| formula | space group | case | theory | remark | A_iso(¹⁷⁷Hf) [MHz] | ¹⁷⁷Hf anisotropic hyperfine parameter b (A∥ = a + 2b) [MHz] |
|---|---|---|---|---|---|---|
| m-hafnium oxide | - | defect pair of a fluorine atom occupying an oxygen lattice site and a fluorine atom occupying an oxygen lattice site, charge -1, spin 1/2, on the O site with 3 Hf at a mean 2.08 Å and the O site with 3 Hf at a mean 2.08 Å, about C1 symmetry, nucleus: Hf with 5 O at 2.05 to 2.60 Å and 1 F at 2.23 Å, with the most spin | PBEsol on HSE06 geometries | hardly checked against measurements for such a metal; the orbital term is left out, and may be large; the isotropic part lacks core polarization | 117 | -5.80 |
| monoclinic HZO | Pc | oxygen self-interstitial, polar orthorhombic phase, Hf and Zr in alternate (001) planes, charge +1, spin 1/2, about C1 symmetry, nucleus: Hf with 7 O at 2.04 to 2.22 Å, 2.14 Å from the atom with the most spin | r2SCAN on HSE06 geometries | this charge is never the stable one; the isotropic part lacks core polarization | -4.42 | 0.60 |
| hafnon (hafnium silicate) | - | oxygen vacancy defect, charge +1, spin 1/2, about Cs symmetry, nucleus: Hf with 7 O at 2.06 to 2.22 Å, 3.12 Å from the atom with the most spin | r2SCAN on HSE06 geometries | this charge is never the stable one; the isotropic part lacks core polarization | -8.68 | 1.68 |